Simulation summary

With HSE, we obtain for PbSnS2 in R-3m, no. 166 (+1.5% biaxial strain in the (0001) plane, other dimensions held) (remark: doubtful) a calculated band gap of 0.33 eV. Experimentally, unstrained PbSnS2 (Pnma) has an optical gap of 1.05 eV.
With r²SCAN, we obtain for InBP2 in R3m, no. 160 a volume of 18.3 Å³ per atom.
Calculations on orthorhombic magnesium silicon nitride (+1.5% biaxial strain in the (100) plane) with r²SCAN yield a lowest optical phonon at the zone centre (negative if imaginary) of 220.8 cm⁻¹, a mean electronic relative permittivity of 4.110 and a long-wavelength refractive index (mean over directions) of 2.027.
Calculations on MgZn5Te6 in P3m1, no. 156 with MACE-MPA-0+D3(BJ) (machine-learned potential) yield a shear modulus (Hill average) of 17.98 GPa, a Young's modulus (Hill average) of 48.15 GPa, an elastic constant C11 of 75.43 GPa, an elastic constant C12 of 41.17 GPa, an elastic constant C13 of 30.62 GPa and an elastic constant C33 of 92.12 GPa.